Computed values

When Ba2Os2Cu4As3P2 (#139) is calculated with r2SCAN, the net magnetization is 0.0 μB/atom.